First-principles data

r²SCAN+rVV10 predicts that tetrakis(dimethylamido)hafnium adsorbed on a full inhibitor layer of acetylacetone (enol) (bound by Hacac → C5H7O2* + H*; 2.6 per nm²), less one molecule per cell, on bare C54-TiSi2(001) (1.57 nm² cell) (remark: the slab has a lower form) has a shortest Hf–Si distance between the molecule and the surface (Hf in the molecule, Si in the surface) of 2.95 Å, a shortest N–Ti distance between the molecule and the surface (N in the molecule, Ti in the surface) of 2.16 Å, a z-position of the precursor Hf relative to the top heavy atom of the undisturbed layer of -1.2 Å and a net Bader charge of the adsorbed molecule of -0.12 e.